Calculated properties

Q: What does DFT-r2SCAN give for the barium aluminum vanadium oxide BaAl₂V₂O₈ (P3̄) (constrained to the BaAl₂Zr₂O₈ lattice)?
A: The maximum local spin moment is 0.996 μB.

Q: What does DFT-HSE06 give for Ti2Mn2Co2GaAl (P-4m2)?
A: The maximum local spin moment is 3.857 μB.